SrLi in #123 was studied in LDA (remark: doubtful: the cell and its end members may not have kept one structure), where its mixing energy relative to Sr and Li in the Fm-3m structure equals 34.52 meV atom⁻¹.

Within PBEsol, SrLi<sub>3</sub> in #221 (remark: doubtful: the cell and its end members may not have kept one structure) is found to have a mixing energy relative to Sr and Li in the Fm-3m structure of 108.9 meV atom⁻¹.